Simulation summary

Crystal  Symmetry  Case  Method  Result
GaN  P6_3mc, No. 186  Ga recoil, wz, primary knock-on atom with 4 N neighbours, 192 atoms, T = 0 K, launched along [0.78 0.11 -0.89 -1], 52° off a bond, passing 1.1 Å from the Ga atom 4.4 Å downrange  r2SCAN molecular dynamics  greatest kinetic energy of any other atom (after a recoil of 29.7 eV) 5.4 eV
SiO2  -  O recoil, 180-atom α-quartz-type supercell at 0 K, primary knock-on atom with 2 bonded Si neighbors, impulse approx. 3° from a PKA→Si bond vector and 3° from the direction toward a bonded neighbor, polar angle 71° from c, Si atom at forward distance 1.6 Å and perpendicular distance 0.1 Å  r2SCAN molecular dynamics  greatest kinetic energy of any other atom (after a recoil of 35.7 eV) 25.2 eV; greatest kinetic energy of any other atom (after a recoil of 42.8 eV) 31.0 eV